Calculations on the etch step (*Ge)2GeF2 → the surface without it + GeF2(g) (GeF2 leaving; once the site has reacted with 1 F2) on Si0.5Ge0.5(100)-(2×1), with one F on each dimer atom (1.22 nm² cell) with transition-state theory on r2SCAN+rVV10 (remark: this method missed its lab check on barriers; one random arrangement of the alloy; the products lie above the transition state) yield a log10 of the rate constant for crossing the barrier (in s⁻¹) at 25 °C of -11.6, a log10 of the rate constant for crossing the barrier (in s⁻¹) at 250 °C of -0.4 and a log10 of the rate constant for crossing the barrier (in s⁻¹) at 600 °C of 5.5.
With DFT-r2SCAN, we obtain for milotaite (PdSbSe) (r2SCAN structure) a ballistic conductance per unit area across the (001) plane of 0.301 ×10¹⁵ S/m², a ballistic conductance per unit area across the (110) plane of 0.283 ×10¹⁵ S/m² and a ballistic conductance per unit area across the (111) plane of 0.285 ×10¹⁵ S/m².